DFT results

| formula | space group | functional | result |
|---|---|---|---|
| Hf2Ti3N4 | P-3m1 | PBEsol | resistivity ρ at 300 K 42 μΩ-cm |
| HfN6TiZr4 | No. 156 | r2SCAN-L | calculated bandgap 0.0 eV |